[rev-vdW-DF2] Co(EtCp)2 adsorbed on Si-terminated CoSi2(111): longest C-C bond length within the adsorbate = 1.54 Å, longest Co-C bond length within the adsorbate = 2.07 Å
[PBE0-D3(BJ)/SMD//B3LYP-D4] the aqueous cleavage of the Si-Si bond of Si(OSiH3)(SiH3)2-SiH3 (a cluster model of silicon under its native oxide) by OH⁻, 3 further explicit waters, etchant at 1 mol/L, associative path (remark: this method missed its lab check; in ωB97M-V/SMD it lies below a neighboring minimum, so is no barrier from that side): Gibbs energy of the first transition state relative to the separated reactants (Si-O forms and H transfer, 25 °C) = 36.2 kJ/mol, Gibbs energy of the third transition state relative to the separated reactants (H transfer, 25 °C) = 12.9 kJ/mol
[B2GP-PLYP-D3(BJ)//ωB97X-D3(BJ)] gaseous GeF(OH)3, name: fluorotrihydroxygermane (remark: not checked against measurements): vertical ionization energy = 12.44 eV, adiabatic ionization energy = 11.45 eV, adiabatic electron affinity = 0.28 eV, anion vertical detachment energy = 2.59 eV
[r2SCAN] Ga2O3 in the amorphous state, Ga atom (bonded to 4 O; to 5 O without the defect; 2.35 Å from the defect) at an O vacancy holding two H (charge +2; as one H on metal and a hydroxyl; the missing O was bonded to 4 Ga; nearest metals Ga at 1.8 Å, Ga at 2.1 Å, Ga at 2.2 Å, Ga at 2.4 Å and Ga at 3.3 Å) (remark: not checked against measurements; a learned potential made the glass; without the cell's charged background, about 0.2 eV higher per unit of positive charge; with the core hole its sign may differ): initial-state Ga 1s binding-energy shift (relative to its element's mean in the defect-free film) = 0.61 eV, initial-state Ga 1s binding-energy shift (relative to the same atom without the defect) = 0.53 eV
[RPBE//rev-vdW-DF2] H2O* + Cl* → HCl* + OH* on Ir(111) (remark: not checked against measurements): reaction energy (each species adsorbed separately) = 1.33 eV
[r2SCAN+rVV10//rev-vdW-DF2] SiBr adsorbed on the Si-terminated C54-TiSi2(111) surface precovered with 17.6 Si atoms/nm², 1.36 nm² cell (remark: the same calculation in rev-vdW-DF2 missed its lab check on clean surfaces; the surface itself rearranges; the layer rearranges into a lower form than its reference; the layer has a lower arrangement that the search missed; the search may have missed a lower arrangement of the layer): formation energy (against SiH4(g), HBr(g) and H2(g)) = -1.70 eV, change in adsorption energy from the clean surface (positive if weaker) = -0.72 eV
[scalar-relativistic PBE0] Ge–La pair (neutral atoms, isolated), lowest electronic state found, classical scattering by the repulsive part of the potential, by centre-of-mass energy (remark: not checked against measurements): momentum-transfer cross section (at 100 eV) = 5.05 Å², momentum-transfer cross section (at 300 eV) = 3.11 Å², momentum-transfer cross section (at 1000 eV) = 1.71 Å², momentum-transfer cross section (at 3000 eV) = 0.901 Å²
[HSE06 on r2SCAN geometries] low-density a-InGaZnO4 (ρ = 4.75 g/cm³), O atom (bonded to 2 In and 2 Zn; 2.95 Å from the defect) at an O vacancy holding one H (charge -1; as H on metal; the missing O was bonded to 2 In, 1 Ga and 1 Zn; nearest metals Ga at 1.7 Å, Zn at 2.6 Å, In at 2.6 Å, In at 3.0 Å and Zn at 3.4 Å) (remark: such values missed their lab check; a learned potential made the glass; it may ionize in a larger cell; metals trap two of the electrons, and in HSE06 such forms are almost never as stable as charge +1; includes a lasting rearrangement of the glass): quadrupole coupling C_Q of ¹⁷O = 2.62 MHz